First-principles data

Q: What does rev-vdW-DF2 give for CH3CHC* ⟶ CH2CHC* + H* at the Si-terminated (011) facet of PtSi (lattice constants b < a < c) (remark: this method missed its lab check; the surface itself rearranges)?
A: The intrinsic activation energy of the surface step, from the adsorbed reactant is 0.88 eV.

Q: What does RPBE//rev-vdW-DF2 give for the reaction Ru(CH2CHCHCH)(PhEt)* → Ru(PhEt)* + CH2CHCHCH* on Ru(10-15) (PhEt: ethylbenzene)?
A: The intrinsic activation energy of the surface step, from the adsorbed reactant is 0.37 eV.